Calculated properties

crystal, symmetry, functional, magnetic moment [μB/atom]
Hf3TiRu2, "P4/mmm, no. 123", DFT (r2SCAN), 0.00
Ni3ZrS3, "R-3, no. 148", DFT (r2SCAN), 0.00
Mg3MnO2(BO3)2, C2/m, r2SCAN+U, 0.21
VCoNiGa, "I-4m2, no. 119", DFT (r2SCAN), 0.74